Within r²SCAN, the (100) surface of PbGaO(BO3) (Pnma) (ending in O (out of 3 O) over B, 2 O (out of 3 O) and O, from the bulk band edges) is found to have a CBM depth below vacuum of 3.6 eV.

The (110) surface of BaLa2Cr2TiO9 (Cmmm) (outermost layer a half layer of BaO, subsurface CrO2, from the bulk band edges) was studied in HSE, where its CBM depth below vacuum equals 0.8 eV.